Task: estimate the HSE06 result for an O vacancy defect ($\mathrm{Vac_{O}}$) in BaCl$_{2}$·H$_{2}$O [Pnma, no. 62] (remark: further charges may be stable).
Answer: transition level above valence band (+2/0) 1.96 eV and transition level below conduction band (+2/0) 4.65 eV

Q: What does r²SCAN+rVV10 give for the (0 1 1) BaTeS$_{3}$ surface [Pnma, no. 62] (top layer S, then Ba)?
A: The outer atoms move out from slab middle (S) is 0.08 Å.

Q: What does HSE06 give for Ti incorporated on the Hf sublattice neighboring a Hf vacancy defect ($\mathrm{Ti_{Hf}}$–$\mathrm{Vac_{Hf}}$) in ferroelectric orthorhombic HfO$_{2}$ (remark: the host may rearrange around Ti_Hf–v_Hf(0); Ti_Hf–v_Hf can rearrange into a lower defect)?
A: The net spin moment (charge 0) is 0 μB.

Task: estimate the HSE06 result for F incorporated on the O sublattice neighboring an In vacancy defect ($\mathrm{F_{O}}$–$\mathrm{Vac_{In}}$) in c-In$_{2}$O$_{3}$ (remark: the host may rearrange around F_O–v_In(+2); the host may rearrange around v_In(+1)).
Answer: binding energy (positive if they attract) (F_O(+1) + v_In(+1) → F_O–v_In(+2)) 0.60 eV

Q: What does HSE06 give for the (1 1 0) face of In$_{2}$IrO$_{6}$ (indium iridium oxide) [P4$_{2}$/mnm, no. 136] (top layer O, then 2 O, from the bulk band edges)?
A: The electron affinity is 6.40 eV.

Task: estimate the r2SCAN result for the (11-20) surface of Y4PdAg2Ga [R-3m] (ending in Y4PdAg2Ga over Y4PdAg2Ga).
Answer: work function 3.40 eV

Q: What does r2SCAN give for the (1 0 0) face of TiV$_{2}$C (titanium vanadium carbide) [Cmcm, no. 63] (top layer TiV$_{2}$C, then TiV$_{2}$C)?
A: The work function is 3.51 eV.

Task: estimate the r²SCAN+U result for the (10$\bar{1}$2) rosiaite-type MnSb$_{2}$O$_{6}$ surface (top layer O, then Sb).
Answer: surface energy 1.06 J/m2

Q: What does r2SCAN give for Cd-vacancy-assisted migration of Cd-site Li in CdTe (cadmium telluride) (-3 charge state) (remark: The guest and the vacancy have formal charges of one sign, so they may repel, and be kept together only by the definition)?
A: The migration barrier (in all three dimensions) is 0.91 eV and the top of the highest hop in which the guest moves is 0.53 eV.

Task: estimate the r²SCAN+rVV10 with HSE06 band edges result for a Se vacancy defect ($\mathrm{Vac_{Se}}$) in 1T-SnSe$_{2}$ (remark: further charges may be stable).
Answer: unpaired electrons (charge +2) 0.00, unpaired electrons (charge +1) 1 and unpaired electrons (charge 0) 0.00

Task: estimate the r2SCAN result for the (0 0 1) Sc$_{4}$AsSe$_{4}$ surface [I4/m, no. 87] (top layer Sc$_{4}$AsSe$_{4}$, then Sc$_{4}$AsSe$_{4}$).
Answer: work function 3.79 eV

Task: estimate the r²SCAN with HSE06 band edges result for Cr incorporated on the Zr sublattice ($\mathrm{Cr_{Zr}}$) in HfZrO$_{4}$ (hafnium zirconium oxide) [Cmmm, no. 65] (under the most favorable growth conditions for the defect).
Answer: formation energy with Fermi level in mid gap 0.10 eV

Q: What does r2SCAN give for the (110) surface of Mg2B25 [P-4n2] (ending in MgB1.5 (out of MgB2) over 2 B and, on the other side, ending in 0.5 B (out of MgB2) over 2 B)?
A: The mean surface energy is 2.80 J/m² and the mean tensile surface stress averaged over directions is 0.4 N/m.

Q: What does r2SCAN give for the (11-20) surface of 2H-SiC [P63mc] (ending in SiC over SiC, from the bulk band edges)?
A: The ionization energy is 5.88 eV.
Experiment gives SiC (phase not stated) an ionisation energy of 6.46 eV (p-type; sum of electron affinity and band gap).

Q: What does r²SCAN with HSE06 band edges give for a Se-on-Zn antisite defect ($\mathrm{Se_{Zn}}$) in Zn$_{3}$Se$_{2}$S [Cc, no. 9] (site at 0.0 0.24 0.51, multiplicity 4, Wyckoff letter a) (remark: further charges may be stable)?
A: The unpaired electrons (charge +2) is 0.00, the unpaired electrons (charge +1) is 1, the unpaired electrons (charge 0) is 0.00 and the unpaired electrons (charge -2) is 0.00.

Task: estimate the r²SCAN with HSE06 band edges result for C on N's site in SrNH [Pnma].
Answer: emission width at 300 K (hole capture at charge -1) 0.50 eV

Task: estimate the r²SCAN with HSE06 band edges result for La incorporated on the Ba sublattice ($\mathrm{La_{Ba}}$) in BaAs$_{2}$O$_{6}$ [C2/c, no. 15].
Answer: unpaired electrons (charge +1) 0.00, unpaired electrons (charge 0) 1 and unpaired electrons (charge -1) 0.00

Task: estimate the r²SCAN with HSE06 band edges result for Gd incorporated on the Si sublattice ($\mathrm{Gd_{Si}}$) in zinc-blende GeSi [F$\bar{4}$3m, no. 216].
Answer: zero phonon line (hole capture at charge -1) 0.58 eV, relaxation energy (hole capture at charge -1) 0.27 eV, mean phonon energy (hole capture at charge -1) 17 meV, lower bound on the Huang Rhys factor (hole capture at charge -1) 15.3, classical barrier to nonradiative capture (hole capture at charge -1) 0.09 eV and emission peak if radiative (hole capture at charge -1) 0.32 eV

Task: estimate the r²SCAN+rVV10 result for the (110) surface of orthorhombic SiS2 [Ibam] (ending in S over S and 2 Si).
Answer: outer atoms move out from slab middle (S) 0.05 Å

Task: estimate the r²SCAN+rVV10 with HSE06 band edges result for Eu incorporated on the Na sublattice ($\mathrm{Eu_{Na}}$) in Na$_{2}$AuSb (sodium gold antimonide) [Cmcm, no. 63] (under the most favorable growth conditions for the defect) (remark: further charges may be stable).
Answer: formation energy with Fermi level in mid gap 0.29 eV

Task: estimate the r²SCAN+U result for a randomly substituted solid solution of CaCr$_{0.5}$V$_{1.5}$O$_{4}$ [P2$_{1}$/c, no. 14].
Answer: energy of formation -2.78 eV/atom

Task: estimate the HSE06 result for the (1 1 1) orthorhombic cordierite Mg$_{2}$Al$_{4}$Si$_{5}$O$_{18}$ surface (top layer half a layer of O, then O, from the bulk band edges).
Answer: ionization energy 9.10 eV

Task: estimate the r²SCAN+U+rVV10 result for the (1 0 1) Mn(OH)Cl surface [Pnma, no. 62] (top layer Cl, then Cl and H).
Answer: outer atoms move out from slab middle (Cl) -0.18 Å

Q: What does r²SCAN with HSE06 band edges give for Ga incorporated on the Ti sublattice ($\mathrm{Ga_{Ti}}$) in K$_{2}$TiO$_{3}$ (potassium titanium oxide) [Cmcm, no. 63] (under the most favorable growth conditions for the defect)?
A: The formation energy with Fermi level at valence band top (charge +1) is 0.86 eV, the formation energy with Fermi level at valence band top (charge 0) is 1.10 eV and the formation energy with Fermi level at valence band top (charge -1) is 3.08 eV.